At the transition-state theory on rev-vdW-DF2//r2SCAN+rVV10 level, the reaction Mo(MeCp)(CO)2(NO) → O* + C8H7MoNO2* (Mo(MeCp)(CO)2(NO) = dicarbonyl(methylcyclopentadienyl)(nitrosyl)molybdenum) at a full inhibitor layer of bis(dimethylamino)dimethylsilane (bound by SiMe2(NMe2)2 → SiC4H12N* + C2H6N*; 1.3 per nm²), less one molecule per cell, on bare W(110) (1.48 nm² cell, gas at 10 Pa) (remark: not checked against measurements; an upper limit; with estimated vibrations) shows a log10 of the fraction of impinging molecules that react at 250 °C of 0.0.